Calculated properties

formula; space group; method; remark; harmonic mean of the directional hole effective masses [m₀]
Si2CO6; C222; PBEsol+D3; doubtful; 2.250
Al1 Ga4 P5; I4̄; DFT-PBEsol; -; 0.229